DFT results

GaIn₂Sb₃ (P3m1, #156); DFT (r2SCAN); calculated band gap 0.00 eV